Calculated properties

Calculations on O-precovered Ru(0001) (7.9 O per nm²) with adsorbed Ru(CO)<sub>4</sub> (simulation cell of 1.02 nm² in the surface plane) with optB88-vdW//rev-vdW-DF2 (remark: the same calculation in rev-vdW-DF2 missed its lab check on clean surfaces; an adsorbed state may be short-lived; it may split as it lands) yield an adsorption energy difference from the bare surface (positive if weaker) of 1.27 eV.